DFT results

wurtzite gallium nitride (space group No. 186), Ca replacing Ga paired with Cd replacing Ga, total magnetic moment 1 μB for q = -1 and 0 μB for q = -2, metastable configuration at q = -2 by HSE06 (remark: the pair isn't bound at some charges; such barriers missed their lab check, and real ones can be far lower) -> ΔE<sub>b</sub> for electron capture, q = -1 (classical, from potential energy curves along the configuration coordinate) 0.72 eV, Marcus-theory energy barrier to electron capture, initial charge -1 0.86 eV, Marcus-theory energy barrier to hole capture, initial charge -2 0.31 eV
4H-SiC (space group P63mc), N on C's site next to O on C's site, on the hexagonal site of C and the quasi-cubic site of C, net spin 1 μB at charge 0 and 0 μB at charge -1, in a metastable form at charge -1 by HSE06 (remark: one charge is never the lowest (negative U); such barriers missed their lab check, and real ones can be far lower) -> ΔE<sub>b</sub> for electron capture, q = 0 (classical, from potential energy curves along the configuration coordinate) 0.12 eV, Marcus-theory energy barrier to electron capture, initial charge 0 0.12 eV, Marcus-theory energy barrier to hole capture, initial charge -1 2.03 eV
hafnium oxide (space group No. 29), N replacing O, O site type: 4 × Hf at mean 2.18 Å, spin polarization 0 μB at q = +5 and 1 μB at q = +4, metastable minimum used for q = +4 by r2SCAN (remark: it has rearranged away from the named sites; one charge is never the lowest (negative U); an unsure charge correction; the carrier changes its orbital on the way; one vibration describes it poorly; a lower structure may be missing; from an extrapolated curve; such barriers missed their lab check, and real ones can be far lower) -> ΔE<sub>b</sub> for electron capture, q = +5 (classical, from potential energy curves along the configuration coordinate) 0.01 eV
ZB gallium arsenide, Ta interstitial defect, total magnetic moment 3 μB for q = +2 and 2 μB for q = +1 by DD-r²SCAN (remark: from an extrapolated curve; such barriers missed their lab check, and real ones can be far lower) -> ΔE<sub>b</sub> for electron capture, q = +2 (classical, from potential energy curves along the configuration coordinate) 0.11 eV